compound	space group	system	method	remark	result
Ga2SiSe	I-42d	-	GGA-PBEsol	-	B_0 62 GPa
Pb4SSe4Sn(100) surface	C2/m	12.3 Å thick film	GGA-PBEsol	-	γ_surf 0.4 J m-2
fluorite O2Pu	-	-	TM	-	maximum local spin moment 4.163 μB
CuHfPd2(110) surface	P4/mmm	7.1 Å thick film	r²SCAN	doubtful	work function φ 4.4 eV